Computed values

Task: estimate the a fit to the RPA's screening (on r2SCAN's bands) result for Mg3SeS2 [P-3m1].
Answer: screening parameter μ 1.26 Å⁻¹

Task: estimate the a fit to the RPA's screening (on r2SCAN's bands) result for Ag2 S4 Si1 Zn1 [Pc, #7].
Answer: screening parameter μ 1.28 Å⁻¹

Q: What does a fit to the RPA's screening (on r2SCAN's bands) give for As1 P1 Si1 Zn1 [I2_12_12_1, #24]?
A: The screening parameter μ is 1.24 Å⁻¹.

Q: What does a fit to the RPA's screening (on r2SCAN's bands) give for Ga2 In1 P3 [Cc, #9]?
A: The screening parameter μ is 1.23 Å⁻¹.

Q: What does a fit to the RPA's screening (on r2SCAN's bands) give for Ba2 Ga1 In1 O5 [Imma, #74]?
A: The screening parameter μ is 1.37 Å⁻¹.

Task: estimate the a fit to the RPA's screening (on r2SCAN's bands) result for ScGa(BO3)2 [R-3].
Answer: screening parameter μ 1.50 Å⁻¹

Task: estimate the a fit to the RPA's screening (on r2SCAN's bands) result for Cd4 Se3 Te1 [P-43m, #215].
Answer: screening parameter μ 1.16 Å⁻¹

Q: What does a fit to the RPA's screening (on r2SCAN's bands) give for Ba1 Hg1 O2 [R-3m, #166]?
A: The screening parameter μ is 1.25 Å⁻¹.

Q: What does a fit to the RPA's screening (on r2SCAN's bands) give for Ga1 O3 Sc1 [C2/m, #12]?
A: The screening parameter μ is 1.44 Å⁻¹.

Q: What does a fit to the RPA's screening (on r2SCAN's bands) give for In2 Se1 Te1 [P-6m2, #187]?
A: The screening parameter μ is 1.14 Å⁻¹.

Q: What does a fit to the RPA's screening (on r2SCAN's bands) give for silicon disulfide [P2_1/c, #14]?
A: The screening parameter μ is 1.22 Å⁻¹.

Task: estimate the a fit to the RPA's screening (on r2SCAN's bands) result for chrysoberyl (beryllium aluminate).
Answer: screening parameter μ 1.50 Å⁻¹